Computed values

GGA-PBEsol run on Y,Ti-codoped t-Hf0.5Zr0.5O2 (P42/nmc) with 12.5% Y and 6.25% Ti on the cation sublattice and 3.12% of O sites vacant for charge compensation, 0 GPa, Hf13Zr13Y4Ti2O62 quasirandom supercell, single configuration (remark: the same calculation in r2SCAN+rVV10 missed its lab check; the tetragonal cell is distorted, and is tetragonal only on average) finished: energy relative to the polar orthorhombic Pca2_1 phase = -21.3 meV per formula unit
r²SCAN+rVV10 run on non-polar orthorhombic (Pbcn) HfO2 with Y on 6.25% of the cation sites, Ti on 3.12% of the cation sites and compensating vacancies on 1.56% of the O sites, stress-free, one quasi-random Hf29Y2TiO63 cell (remark: not checked against measurements) finished: energy relative to the polar orthorhombic Pca2_1 phase = 83.4 meV per formula unit
HSE06 on r²SCAN+rVV10 geometries run on antipolar orthorhombic (Pbca) HfO2 with Si on 6.25% of the cation sites, with the dopants filling adjacent cation planes in turn, normal to the polar phase's c axis, stress-free, Hf30Si2O64 cell (remark: not checked against measurements) finished: energy relative to the polar orthorhombic Pca2_1 phase = 19.6 meV per formula unit
r²SCAN run on ZrO2 with the monoclinic P21/c structure and dual cation substitution by Y (12.5%) and Mo (6.25%), 0 GPa, Zr26Y4Mo2O64 quasirandom supercell, single configuration (remark: not checked against measurements) finished: energy relative to the polar orthorhombic Pca2_1 phase = -32.5 meV per formula unit
GGA-PBEsol run on La,Y-codoped t-ZrO2 (P42/nmc) with 3.12% La and 3.12% Y on the cation sublattice and 1.56% of O sites vacant for charge compensation, 0 GPa, Zr30LaYO63 quasirandom supercell, single configuration (remark: the same calculation in r2SCAN+rVV10 missed its lab check) finished: energy relative to the polar orthorhombic Pca2_1 phase = 1.9 meV per formula unit
r²SCAN run on monoclinic (P21/c) ZrO2 with Y on 12.5% of the cation sites and compensating vacancies on 3.12% of the O sites, with the dopants clustered on neighbouring sites, stress-free, Zr28Y4O62 cell (remark: not checked against measurements; the polar phase is strongly distorted) finished: energy relative to the polar orthorhombic Pca2_1 phase = -31.4 meV per formula unit
GGA-PBEsol run on non-polar orthorhombic (Pbcn) HfO2 with In on 6.25% of the cation sites and Nb on 6.25% of the cation sites, stress-free, one quasi-random Hf28In2Nb2O64 cell (remark: not checked against measurements) finished: energy relative to the polar orthorhombic Pca2_1 phase = 47.2 meV per formula unit
HSE06 on r²SCAN+rVV10 geometries run on cobalt-doped HfO2, antipolar orthorhombic phase (Pbca), 6.25% of cation sites doped, 3.12% of oxygen sites vacant as compensation, 0 GPa, Hf30Co2O62 quasirandom supercell, single configuration (remark: not checked against measurements) finished: energy relative to the polar orthorhombic Pca2_1 phase = -10.3 meV per formula unit